| Crystal | Symmetry | Functional | Result |
|---|---|---|---|
| CsCoAcF6 | No. 74 | r2SCAN+U | computed direct band gap 4.09 eV; computed band gap with SOC 4.03 eV |
| LuU4O4S5 | No. 139 | DFT (r2SCAN) | shear modulus 57.7 GPa; Young's modulus 146 GPa; negative ratio of transverse to axial strain 0.27; ρ 8.89 g/cm³; bulk modulus B 104 GPa; universal elastic anisotropy index 0.24 |
| W2Mo | Fmmm | DFT (r2SCAN) | principal component of the electric field gradient at the tungsten site -1.55 ×10²¹ V/m²; W quadrupolar asymmetry parameter ηQ 0.76; principal component of the electric field gradient at the molybdenum site 1.20 ×10²¹ V/m²; Mo quadrupolar asymmetry parameter ηQ 0.90; size of the Mo NMR quadrupolar coupling CQ 0.639 MHz; highest Mo NQR frequency 0.172 MHz |
| TlPuVCl6 | No. 163 | r2SCAN+U | mean atoms-in-molecules (AIM) charge on Tl 0.81 e; mean atoms-in-molecules (AIM) charge on Pu 2.07 e; mean atoms-in-molecules (AIM) charge on V 1.46 e; mean atoms-in-molecules (AIM) charge on Cl -0.72 e |
| YZrFe4 | F-43m | DFT (r2SCAN) | DOS(EF) 0.31 per eV per atom |
| Ni4Pd5 | Immm | DFT (r2SCAN) | mean atomic volume 13 Å3/atom |
| La3MgSn12 | P4/mmm | DFT (r2SCAN) | B0 57 GPa |
| C12H16Cl4N2Pd | No. 12 | r2SCAN+rVV10 | B0 14 GPa |